Within rev-vdW-DF2, a freestanding sheet of monoclinic WSnS4 [C2/m, No. 12] (2 layers) (remark: doubtful) is found to have a work function of 6.07 eV.
hexagonal BaTiBi3 [P6_3/mmc, No. 194] was studied in BEEF-vdW (remark: doubtful: it includes the strain energy of another functional's geometry), where its energy of formation equals -0.41 eV/atom.
monoclinic ScNaV2O7 [C2, No. 5] was studied in PET-OMat-S (machine-learned potential), where its volume equals 14.2 Å³/atom.
Within DFT-LDA, a neutral hydrogen interstitial defect in monoclinic YPdAs2 [C2/m, No. 12] (32-atom cell, from the pure elements) (remark: doubtful: it includes the strain energy of another functional's geometry) is found to have a defect formation energy of 0.16 eV.
BaSrLaFeO6 [F-43m] was studied in WC (remark: not the ground state; doubtful: the cell and its end members may not have kept one structure), where its energy of mixing from Ba2LaFeO6 and Sr2LaFeO6 in the Fm-3m structure equals 2.048 meV/atom.
A substitutional tin atom in Pt (1 in 27) was studied in mBEEF (remark: doubtful), where its substitution energy equals -1.50 eV.
Within DD-r2SCANH, palladium on the indium site (next to 1 Cl and 5 I) in orthorhombic In4ClI3 [Cmmm, No. 65] (1 in 16) (remark: doubtful: the cells may differ in a second way, such as a distortion that only some of them made, so their differences needn't come from the stated change) is found to have a calculated widest gap near the Fermi level of 1.562 eV and a calculated gap between filled and empty levels of 1.562 eV.
Within RPA@r2SCAN, tetragonal Mo2C [I4/mcm, No. 140] is found to have an energy of formation of 0.19 eV/atom. In the lab, Mo2C (phase not stated) shows a formation enthalpy of -11 kcal/mol (298 K, combustion calorimetry).
Manganese on the nickel site (site 3 of 3) in hexagonal WNi7 [P-6m2, No. 187] (1 in 21) was studied in WC, where its density of states within about 0.4 eV of the Fermi level equals 1.259 states/eV per atom, its spin polarisation near the Fermi level equals -8.83 %, its net spin moment of the cell equals 3.87 μB and its largest spin moment on one atom equals 2.612 μB.
A neutral H interstitial in GaAl6As7 [I-4m2] (28-atom cell, from the pure elements) was studied in r2SCAN+rVV10 (remark: doubtful: it includes the strain energy of another functional's geometry), where its defect formation energy equals 1.94 eV.
Within r2SCAN meta-GGA, the (110) surface of Pb2SeTe [Pmn21] (12.6 Å film) is found to have a surface energy of 0.32 J/m2.
Within r2SCAN meta-GGA, orthorhombic Ba6Al3InO12 [Amm2, No. 38] is found to have a density of 5.939 g/cm³, a mean distance to the nearest neighbour of 2.137 Å, a lattice constant a of 5.583 Å, a lattice constant b of 5.583 Å, a lattice constant c of 21.74 Å and a mean distance from In to its 5 nearest neighbours of 2.122 Å.